Crystal  Symmetry  Case  Method  Result
YWO4  Cmmm  (010) surface, ending in O over YWO2  r2SCAN+U  ESS − EV (filled surface states) 1.06 eV; E_CBM − ESS (lowest unoccupied surface state) 0.14 eV; mean in-plane tensile surface stress 1.5 N/m
C4H20MnN4O18V6  P-1  (001) face, terminated by O (out of V2OH) over V, a half-occupied layer of O, O, OH, OH2, CH, V2H (out of V2OH) and CNH  r2SCAN+U+rVV10  ESS − EV (filled surface states) 0.34 eV; mean in-plane tensile surface stress 0.3 N/m
Lu2Si2O7  P43212  (100) surface, ending in O (out of LuSiO2) over half a plane of O, half a plane of O and LuSiO  r2SCAN  ESS − EV (filled surface states) 2.65 eV; E_CBM − ESS (lowest unoccupied surface state) 0.96 eV; mean in-plane tensile surface stress 1.6 N/m
GdNO5H2  P21  (10-1) face, terminated by 2 O over H  r2SCAN+rVV10  ESS − EV (filled surface states) 0.12 eV; mean in-plane tensile surface stress 0.8 N/m